With transition-state theory on rev-vdW-DF2//r2SCAN+rVV10, we obtain for H2 adsorbed on amorphous SiO₂ surface of 4.1 OH/nm² carrying the O-MoOF₃* product of the MoOF₄ step O-H* + MoOF₄ → O-MoOF₃* + HF (supercell area of 1.45 nm²) (remark: not checked against measurements; one patch of a glass that a learned potential made; the slab has a lower form) an Arrhenius activation energy of molecular desorption at 250 °C of 0.02 eV, a log10 k_des (k_des in s⁻¹) for desorption of the intact molecule at 150 °C of 12.0, a log10 k_des (k_des in s⁻¹) for desorption of the intact molecule at 250 °C of 12.1, a log10 k_des (k_des in s⁻¹) for desorption of the intact molecule at 350 °C of 12.1 and a log10 k_des (k_des in s⁻¹) for desorption of the intact molecule at 450 °C of 12.1.
Calculations on MoO2Cl2 adsorbed on a full inhibitor layer of 1,2,4-triazole (bound by triazole + OH* → C2H2N3* + H2O; 2.7 per nm²), less one molecule per cell, on amorphous Al2O3 with 7.2 OH per nm² (1.11 nm² cell) with transition-state theory on r2SCAN+rVV10 (remark: not checked against measurements; one patch of a glass that a learned potential made; the slab has a lower form; with estimated vibrations) yield an Arrhenius activation energy of molecular desorption at 400 °C of 1.43 eV, a base-10 logarithm of the Arrhenius A factor for non-dissociative desorption in s⁻¹ at 400 °C of 17.0, a log10 k_des (k_des in s⁻¹) for desorption of the intact molecule at 250 °C of 3.2, a log10 k_des (k_des in s⁻¹) for desorption of the intact molecule at 400 °C of 6.3 and a log10 k_des (k_des in s⁻¹) for desorption of the intact molecule at 550 °C of 8.3.
With transition-state theory on rev-vdW-DF2//r2SCAN+rVV10, we obtain for (cyclopentadienyl)tris(dimethylamido)hafnium adsorbed on a full inhibitor layer of acetylacetone (enol) (bound by Hacac → C5H7O2* + ½ H2; 2.7 per nm²), less one molecule per cell, on clean W(110) (supercell area of 1.48 nm²) (remark: not checked against measurements; with estimated vibrations) an Arrhenius activation energy of molecular desorption at 250 °C of 1.92 eV, a log10 k_des (k_des in s⁻¹) for desorption of the intact molecule at 150 °C of 1.1, a log10 k_des (k_des in s⁻¹) for desorption of the intact molecule at 250 °C of 5.5 and a log10 k_des (k_des in s⁻¹) for desorption of the intact molecule at 350 °C of 8.4.
With transition-state theory on ωB97M-V//r2SCAN+rVV10, we obtain for bis(ethylcyclopentadienyl)ruthenium adsorbed on β-Si₃N₄(0001) with surface group densities of 6.0 nm⁻² (OH) and 6.0 nm⁻² (NH) (supercell area of 1.50 nm²) (remark: not checked against measurements; the slab has a lower form) an Arrhenius activation energy of molecular desorption at 250 °C of 0.86 eV, a log10 k_des (k_des in s⁻¹) for desorption of the intact molecule at 150 °C of 7.5, a log10 k_des (k_des in s⁻¹) for desorption of the intact molecule at 250 °C of 9.5, a log10 k_des (k_des in s⁻¹) for desorption of the intact molecule at 350 °C of 10.8 and a log10 k_des (k_des in s⁻¹) for desorption of the intact molecule at 450 °C of 11.7.
Calculations on hexanethiol adsorbed on amorphous HfO₂ with 6.7 OH/nm² (supercell area of 1.19 nm²) with transition-state theory on r2SCAN+rVV10 (remark: not checked against measurements; one patch of a glass that a learned potential made) yield an Arrhenius activation energy of molecular desorption at 250 °C of 1.13 eV, a base-10 logarithm of the Arrhenius A factor for non-dissociative desorption in s⁻¹ at 250 °C of 18.2, a log10 k_des (k_des in s⁻¹) for desorption of the intact molecule at 150 °C of 4.6, a log10 k_des (k_des in s⁻¹) for desorption of the intact molecule at 250 °C of 7.2, a log10 k_des (k_des in s⁻¹) for desorption of the intact molecule at 350 °C of 9.0 and a log10 k_des (k_des in s⁻¹) for desorption of the intact molecule at 450 °C of 10.2.
Calculations on HfCl4 adsorbed on a full inhibitor layer of benzaldehyde (bound by benzaldehyde → C7H5O* + ½ H2; 2.5 per nm²) on clean Ru(0001) (supercell area of 1.57 nm²) with transition-state theory on r2SCAN+rVV10 (remark: not checked against measurements; the inhibitors move aside, over an unknown barrier; with estimated vibrations) yield an Arrhenius activation energy of molecular desorption at 250 °C of 1.25 eV, a base-10 logarithm of the Arrhenius A factor for non-dissociative desorption in s⁻¹ at 250 °C of 17.6, a log10 k_des (k_des in s⁻¹) for desorption of the intact molecule at 150 °C of 2.7, a log10 k_des (k_des in s⁻¹) for desorption of the intact molecule at 250 °C of 5.6 and a log10 k_des (k_des in s⁻¹) for desorption of the intact molecule at 350 °C of 7.5.
With transition-state theory on optB88-vdW//r2SCAN+rVV10, we obtain for bis(ethylcyclopentadienyl)ruthenium adsorbed on NH-covered TiN(111) with one group on every site that the next nitrogen layer would occupy (supercell area of 0.93 nm²) (remark: not checked against measurements) an Arrhenius activation energy of molecular desorption at 250 °C of 1.09 eV, a log10 k_des (k_des in s⁻¹) for desorption of the intact molecule at 150 °C of 4.5, a log10 k_des (k_des in s⁻¹) for desorption of the intact molecule at 250 °C of 7.0, a log10 k_des (k_des in s⁻¹) for desorption of the intact molecule at 350 °C of 8.7 and a log10 k_des (k_des in s⁻¹) for desorption of the intact molecule at 450 °C of 9.9.